Simulation summary

monoclinic hafnium(IV) oxide (P2₁/c), defect pair of Ca replacing Hf and S replacing O (CaHf–SO), charge +1, spin 1/2, on the O site with 3 Hf at a mean 2.08 Å, about C1 symmetry, nucleus: S with 1 O at 1.64 Å, 2 Hf at 2.50 to 2.60 Å and 1 Ca at 2.68 Å, part of the defect and with the most spin | PBEsol on HSE06 geometries (remark: this charge is never the stable one; the sign means little, as η is near 1) | e²Qq/h of ³³S: -45.3 MHz
Si(111), each top Si atom capped by one H, after adsorption of 2.6 HCl nm⁻², 1.15 nm^2 surface supercell | r2SCAN+rVV10 (remark: a rebuilt layer, which a real surface needn't reach) | avg. Bader partial charge prior to modification, surface Si binding 1 added H: 0.45 e | final-state mean Bader charge of surface silicon bonded to 1 added H: 1.15 e
iridium (Fm-3m), cleavage along a (111) plane decorated with F interstitials, Γ_F = 3.91 nm⁻² (1 per 4 primitive 2D cells), cell charge q = 0, cleaved between atomic planes spaced by 2.22 Å | r2SCAN+rVV10 on r2SCAN geometries (remark: not checked against measurements; r2SCAN probably overstates the clean faces' magnetism) | change in rigid work of separation per F atom relative to the pure crystal: -5.06 eV | σ_max of the rigid traction–separation curve (estimated at the r²SCAN peak position): 18.0 GPa | relative change in peak traction compared with the pure crystal, estimated at the r2SCAN peak opening: -60.0 %
amorphous silicon oxycarbide with 9% C and no H (modelled as Si42C10O64), reaction Si-O + H2S → Si-SH + H-O of one molecule with one Si-O bond, at one 1.63 Å bond picked as typical, with the attacked Si bonded to 4 O, and the leaving O to 2 Si at an angle of 134° to the bond | r2SCAN+rVV10 (remark: this method missed its lab check on reaction energies; the glass is a bond-switching model) | G(products) − G(reactants) at 25 °C with each gas at 1 bar: 2.17 eV | G(products) − G(reactants) at 400 °C with each gas at 1 bar: 2.79 eV | G(products) − G(reactants) at 900 °C with each gas at 1 bar: 3.58 eV
a-InGaO (In:Ga = 1:2), Ga atom (bonded to 5 O; 2.79 Å from the defect) at an O vacancy (charge +2; the missing O was bonded to 1 In and 2 Ga; nearest metals In at 2.4 Å, Ga at 2.5 Å, Ga at 2.6 Å, Ga at 2.8 Å and Ga at 3.2 Å) | LAK on r2SCAN geometries (remark: such values missed their lab check; a learned potential made the glass; includes a lasting rearrangement of the glass) | gallium-71 quadrupolar coupling C_Q: -20.7 MHz
SiO₂(101) (α-cristobalite, single SiOH: 4.9 nm⁻²), C atom (in C6H20N4Ta; bonded to 3 H and N; one of 6 alike) of the adsorbed product of the step O-Ta(NMe2)4* + NH3 → O-Ta(NH2)(NMe2)3* + HNMe2 (earlier: Ta(NMe2)5 binds at O-H and loses NMe2 as HNMe2), θ = 0.61 nm⁻² | r2SCAN on r2SCAN+rVV10 geometries (remark: the product may have lower forms) | ground-state q_Bader(C): 0.43 e | C Bader charge (core-hole state, incl. hole charge): -0.76 e | ΔN_Bader of the adsorbate (core-hole state minus ground state, overestimates charge transfer): 0.11 | initial-state ΔBE(C 1s) range across like atoms (max − min): 0.61 eV
amorphous mixed oxide of indium, gallium and zinc in the atomic proportions 1:1:2, O atom (bonded to 1 In and 2 Zn at 1.82 to 2.14 Å), pristine structure from quench run 8 | HSE06 on r2SCAN geometries (remark: such values missed their lab check; a learned potential made the glass) | ¹⁷O quadrupolar coupling constant C_Q: 4.04 MHz
amorphous mixed oxide of indium, gallium and zinc in the atomic proportions 2:1:2, In atom (bonded to 5 O; to 6 O without the defect; 3.08 Å from the defect) at interstitial H (charge -1; as H on metal; nearest metals Zn at 1.6 Å, Ga at 1.8 Å, In at 2.8 Å, In at 3.1 Å and In at 3.3 Å) | DFT-r2SCAN (remark: such values missed their lab check, which had only other elements; a learned potential made the glass; usually not the lowest form at this charge) | ¹¹⁵In nuclear quadrupole coupling constant (C_Q): 225 MHz | electric-field-gradient (EFG) asymmetry η: 0.82